## HgGa4P4Te [R3m]
AM05 results
density of states within about 0.2 eV of the Fermi level: 0.073 states/eV per atom

## BaAg2SnSe3Te [P1], -3% biaxial strain in the (001) plane
HSE results
volume: 29.2 Å³/atom

## YScN2 [C2], +2% biaxial strain in the (010) plane, other dimensions held
GGA-PBEsol results
energy relative to the unstrained cell: 13.78 meV/atom
mean in-plane stress, positive in tension: 8.490 GPa

## La4Pt2Pd2As3P [C2], +2% biaxial strain in the (001) plane, other dimensions held
r²SCAN results
remark: doubtful
energy relative to the unstrained cell: 15.16 meV/atom

## WFeIr6 [P4/mmm]
MACE-MPA-0 (machine-learned potential) results
volume: 14.5 Å³/atom

## Zn3Hg5Se4Te4 [Cm], Cm order with 58% unlike pairs
GGA-PBEsol results
volume: 29.1 Å³/atom

## SbGaO3 [Pm-3m]
mBEEF results
formation energy: -1.22 eV/atom

## Mn2Co3Al [Cmmm], +1% uniaxial strain along [001]
optPBE-vdW results
net magnetic moment: 1.34 μB/atom